Compound, System, Theory, Remark, Energy of solution of rock-salt SrO with formation of monoclinic ZrO2 [eV per Sr]
"substrate-free ZrO2 film 6 cation layers thick, cut parallel to the (101) plane of the tetragonal P42/nmc crystal", "indices based on a 3.6 × 3.6 × 5.2 Å cell, 2 H2O uptake on each face, 1 Sr on the Zr sublattice with 1 O vacancy per 45 Å² cell, dopants in the innermost layers", one-shot HSE06 on r2SCAN+rVV10 orbitals and geometries, not checked against measurements; includes a rearrangement of a face, 0.303